1. Ba₂Sc₂O₅ [Pbam], at 4 gigapascals: HSE06 computed E_gap 4.3 eV
2. ordered Al₂BiSe₀.₅S₀.₅ [I-4m2]: r2SCAN ρ 5.905 g cm⁻³, average distance from each atom to its closest neighbor 2.634 Å, lattice parameter a 5.684 Å, c 11.09 Å, average distance from the Al site to its 6 nearest neighbors 2.824 Å
3. Ga₆AlPSb₆ [Imm2]: r2SCAN computed E_gap 0.6 eV
4. Tl₂RuCl₂Br₄ [C2/m]: N12 D(E) averaged from about 0.2 eV below to about 0.2 eV above E_F 0.596 states/eV per atom, degree of spin polarisation around E_F -98.41 %, largest atomic spin magnetic moment 1.325 μ_B
5. DyRu₂BP [Cmcm], (001) biaxial strain, ε = -1.5%: PBEsol longest Ru–neighbour distance in the first coordination sphere 1.904 Å, strain along the (001) plane normal 1.318 %
6. CaWO₃ [P2₁/c]: PBEsol formation energy -2.2 eV/atom
7. ikunolite (Bi₄S₃): PBEsol D(E) averaged from about 0.2 eV below to about 0.2 eV above E_F 0.171 states/eV per atom
8. SrTa₄O₁₁ [P6₃22], [1-100] axis strained uniaxially by +2%: r2SCAN computed min. direct gap 4.159 eV